DFT results

TiMo$_{3}$N$_{4}$ (space group No. 156) | HSE06 | DOS within ~0.4 eV of E$_{F}$ 0.315 states/eV per atom
Mg2Zn4SeTe5 (space group P3m1) | HSEsol | calculated largest gap near E$_{F}$ 1.697 eV | calculated energy gap between occupied and unoccupied states 1.697 eV
CaPtGa (space group No. 187) | HSE06 | calculated band-gap energy 0.00 eV
B2 ScIr(110) surface (space group No. 221), 9.0 Å thin film | r²SCAN+rVV10 | vacuum work function 4.35 eV
C14 Laves phase ScTc$_{2}$(10$\bar{1}$0) surface (space group No. 194), 4.5 Å thin film | r²SCAN+SOC | vacuum work function 3.70 eV
Mn$_{3}$Fe$_{4}$ (space group No. 12) | MEAM (force field) | polycrystalline shear modulus in the Voigt-Reuss-Hill approximation 72.53 GPa | Hill Young's modulus E$_{H}$ 187.0 GPa | ν$_{H}$ 0.289 | longitudinal acoustic velocity (polycrystalline average) 5.636 km s⁻¹ | transverse acoustic velocity v$_{T}$ in polycrystalline form 3.071 km s⁻¹ | elastic Debye temperature θ$_{D}$ 445.8 K
CsHg$_{2}$GaTe$_{4}$(001) surface (space group No. 23), 9.4 Å thin film | rMS-RPBEl (remark: doubtful: it includes the strain energy of another functional's geometry) | surface energy σ 0.01 J/m2
Sc$_{5}$Pd$_{4}$Al (space group No. 123) | r2SCAN | calculated band-gap energy 0.00 eV
L12 TiIr$_{3}$(111) surface, 4.4 Å thin film | r²SCAN+rVV10 | vacuum work function 4.87 eV
Sc$_{2}$LiAlGa (space group No. 26) | HSE06 | mean atomic volume 19.8 Å^3/atom
Ba2Cd (space group I4/mmm), Sn substituting for Cd, 1 in 9 | r2SCAN | substitutional energy -1.06 eV
Ti$_{2}$AlC MAX phase, Sc$_{Ti}$ center, 6.25% Sc-doped | MS-PBEl | DOS within ~0.4 eV of E$_{F}$ 0.388 states/eV per atom
TaV$_{3}$O$_{10}$ (space group No. 1) | CHGNet 0.3.0 (machine-learned potential) | bulk elastic modulus 63 GPa
YCu$_{2}$Si$_{2}$(100) surface (space group No. 139), 5.9 Å thin film | r²SCAN+SOC | DOS within ~0.2 eV of E$_{F}$ 0.508 states/eV per atom
ScBN$_{2}$(11$\bar{2}$0) surface (space group No. 156), 9.1 Å thin film | HSE06 | nearest-neighbor distance averaged over all atoms 1.599 Å | film thickness t from the outermost nuclear positions 7.980 Å | minimum atomic pair distance r$_{min}$ 1.446 Å
Ti$_{6}$Ga$_{2}$N (space group No. 123), Hg$_{Ga}$ center, 1/8 substitution | r2SCAN | substitutional energy 0.62 eV
NbRh, (001) film, about 11 Å thick, with Zr for the outermost Nb | r2SCAN | DOS within ~0.2 eV of E$_{F}$ 0.819 states/eV per atom
GdAu$_{2}$Si$_{2}$(100) surface (space group No. 139), 4.2 Å thin film | PBEsol+SOC | vacuum work function 4.35 eV
Cd3ZnS2Se2 (space group Amm2), (010) surface, 5.3 Å film | PBEsol | EA 3.85 eV
ordered Ga$_{0.5}$Al$_{0.5}$As$_{0.5}$Sb$_{0.5}$(010) surface (space group No. 26), 21.6 Å thin film | r2SCAN | EA 4.29 eV
YSiTe$_{3}$ (space group No. 162), isolated sheet, 3L | r²SCAN+D3(BJ) | EA 4.72 eV
Zn$_{3}$Hg$_{3}$Se$_{4}$Te$_{2}$ (space group No. 8) | MACE-MPA-0 (machine-learned potential) | highest Γ-point phonon frequency of the simulation cell 195.3 cm-1 | energy relative to the composition-weighted average of Hg$_{3}$Se$_{2}$Te and Zn$_{3}$Se$_{2}$Te in their P31m forms 18.02 meV/atom
ordered Hf$_{0.75}$Ti$_{0.25}$S$_{0.25}$Se$_{1.75}$ (space group No. 156), neutral V$_{Se}$ center (site 2 of 7), periodic cell with 36 atoms | r²SCAN+D3(BJ) | average outward displacement of the defect's nearest neighbors 0.290 Å | maximum host-atom displacement Δr$_{max}$ 0.317 Å
MgGa(11$\bar{2}$0) surface (space group No. 187), 4.7 Å thin film | HSE12 | calculated band-gap energy 0.00 eV